{"formula": "CaCu4P2", "sg": "R-3m", "case": "+0.5% biaxial strain in the (0001) plane", "xc": "r²SCAN", "strain normal to the (0001) plane [%]": -0.338}
{"formula": "yttrium silver oxide (YAgO)", "sg": "P4/nmm, No. 129", "xc": "SevenNet-l3i5 (machine-learned potential)", "lowest optical phonon at the zone centre (negative if imaginary) [cm⁻¹]": 50.94}
{"formula": "iridium tin telluride (IrSnTe₄)", "sg": "C2/m, No. 12", "xc": "HSE", "volume [Å³/atom]": 28}
{"formula": "TaNb3Se2", "sg": "P4mm", "xc": "HSE06+D3(BJ)", "lowest optical phonon at the zone centre (negative if imaginary) [cm⁻¹]": 53.39}